When ScRhAu<sub>2</sub> (P4/mmm, tetragonal) is calculated with HISS (remark: without LO-TO splitting), the top optical phonon is 225 cm⁻¹.
We ran PBEsol on TaRhPt<sub>2</sub> (P4/mmm, tetragonal) and found that its bulk modulus is 297 GPa.
When TiSi<sub>4</sub>C<sub>5</sub> (I-4, tetragonal) is calculated with r²SCAN (remark: doubtful), the hole mass (harmonic mean over directions) is 1.183 m_e.
When Cu<sub>3</sub>Co (R-3m, rhombohedral) is calculated with PBEsol, the lowest optical phonon at the zone centre (negative if imaginary) is 23.51 cm⁻¹.
When FePt<sub>2</sub>Ni (P4/mmm, tetragonal) (-1.5% uniaxial strain along [001]) is calculated with r²SCAN, the mean transverse strain is 0.545 %.
We ran PBE0-1/3 on SnPb<sub>3</sub>SeTe<sub>3</sub> (R3m, rhombohedral) and found that its calculated smallest direct gap is 1.510 eV.
We ran PET-MAD-S 1.6 (machine-learned potential) on Ta<sub>2</sub>Cu (P2<sub>1</sub>/m, monoclinic) and found that its energy of formation is 0.07 eV per atom.
We ran PBEsol on RbCdIrIBr3Cl2 (P1) and found that its mean electronic relative permittivity is 3.796 and its long-wavelength refractive index (mean over directions) is 1.948.
We ran PBEsol on CsAlTe2 (C2) and found that its mean distance from the Al site to its 4 nearest neighbours is 2.624 Å.
When Be2SnGeAs4 (I-4) is calculated with r²SCAN, the lowest optical phonon at the zone centre (negative if imaginary) is 92.61 cm⁻¹.
We ran PBEsol on PdRh<sub>2</sub>Pt (I-4m2, tetragonal) and found that its volume is 14.1 Å³ per atom.
We ran r²SCAN on CaCu2Al (R-3m) and found that its resistivity from phonons at 300 K (in the basal plane) is 4.890 μΩ cm, its resistivity from phonons at 300 K (along c) is 23.22 μΩ cm, its electron-phonon coupling constant λ is 0.281 and its electrons' mean free path at 300 K is 16.46 nm.
We ran HSE06 on BaMg<sub>2</sub>S<sub>3</sub> (Immm, orthorhombic) and found that its volume is 23.0 Å³ per atom.
We ran LC-ωPBE on K<sub>2</sub>HgSnSe<sub>4</sub> (I-42m, tetragonal) and found that its calculated band gap is 6.99 eV. Experiment gives K2HgSnSe4 (tetragonal) a band gap of 2.01 eV.
We ran PET-OMAD-S (machine-learned potential) on CaHfPt<sub>2</sub>Al (I-4m2, tetragonal) and found that its bulk modulus is 111 GPa.
We ran PBEsol0 on CsTiO6I (P312) and found that its calculated smallest direct gap is 4.337 eV.